Relaxed structures from a DFT study of the reaction Ni(CH2CHCH2)(Cp)* → Ni(Cp)* + CH2CHCH2* on Ni-terminated δ-Ni2Si(100) (axes b < a < c) precovered with 5.7 CH3 per nm²

They can include metastable forms and reference structures, such as a clean host or a free molecule. Learned potentials proposed many of the starting structures, and made any amorphous part.

A slab (C6H18Ni48Si24), relaxed in rev-vdW-DF2 with the first 32 atoms held:
96
Lattice="10.2355 0 0 -0.551 10.2207 0 0 0 25" pbc="T T F"
Ni 0.311 1.679 6
Ni 7.85 4.234 6
Ni 5.154 6.789 6
Ni 2.457 9.344 6
Ni 4.737 0.949 6.646
Ni 2.041 3.504 6.646
Ni 9.58 6.059 6.646
Ni 6.883 8.614 6.646
Si 9.008 0.055 6.872
Si 6.311 2.61 6.872
Si 3.615 5.165 6.872
Si 0.918 7.72 6.872
Si 2.542 1.332 7.232
Si -0.155 3.887 7.232
Si 7.384 6.443 7.232
Si 4.687 8.998 7.232
Ni 8.507 2.226 7.459
Ni 5.81 4.782 7.459
Ni 3.114 7.337 7.459
Ni 0.417 9.892 7.459
Ni 6.777 0.401 8.104
Ni 4.081 2.956 8.104
Ni 1.384 5.511 8.104
Ni 8.923 8.067 8.104
Ni 0.762 2.154 8.508
Ni 8.3 4.709 8.508
Ni 5.604 7.264 8.508
Ni 2.907 9.819 8.508
Ni 9.268 0.329 9.154
Ni 6.571 2.884 9.154
Ni 3.874 5.439 9.154
Ni 1.178 7.994 9.154
Si 4.98 1.215 9.347
Si 9.833 6.334 9.346
Si 7.134 8.872 9.336
Si 2.303 3.768 9.352
Si 8.754 2.487 9.739
Si 6.048 5.037 9.791
Si 3.339 7.575 9.8
Si 0.664 10.148 9.791
Ni 0.097 4.153 9.921
Ni 4.925 9.249 9.943
Ni 2.776 1.577 9.998
Ni 7.619 6.688 9.969
Ni 7.216 0.863 10.536
Ni 4.496 3.417 10.549
Ni 9.369 8.52 10.521
Ni 1.801 5.95 10.591
Ni 0.268 1.73 11.034
Ni 7.9 4.199 11.027
Ni 5.221 6.882 10.982
Ni 2.549 9.409 10.994
Ni 4.756 0.921 11.61
Ni 2.023 3.438 11.586
Ni 9.522 6.022 11.581
Ni 6.845 8.637 11.602
Si 8.988 0.038 12.025
Si 6.294 2.593 12.011
Si -0.175 3.857 12.24
Ni 5.779 4.804 12.217
Si 3.516 5.074 12.168
Ni 3.097 7.3 12.247
Si 0.854 7.616 12.152
Ni 0.434 9.857 12.219
Si 2.604 1.329 12.406
Si 7.368 6.507 12.363
Si 4.725 9.034 12.381
Ni 8.495 2.225 12.522
Ni 8.93 8.11 12.832
Ni 4.156 2.951 12.944
Ni 6.874 0.489 12.957
Ni 1.301 5.428 12.977
C 1.779 0.72 14.059
H 6.032 4.9 14.094
C 6.835 5.694 14.054
H 3.26 7.521 14.095
C 4.046 8.34 14.065
H 0.464 10.108 14.092
C 7.875 1.626 14.399
H 1.27 1.602 14.476
H 7.738 5.227 14.473
H 4.899 7.936 14.627
H 3.594 9.181 14.61
H 2.588 0.391 14.725
H 7.112 0.841 14.736
H 6.471 6.499 14.709
H 7.509 2.564 14.838
H 8.817 1.323 14.877
C 4.24 2.732 14.879
C 1.067 5.176 14.896
H 4.462 1.693 15.167
H 1.23 4.126 15.178
H 0.067 5.496 15.221
H 3.265 3.034 15.291
H 5.025 3.388 15.288
H 1.835 5.809 15.371
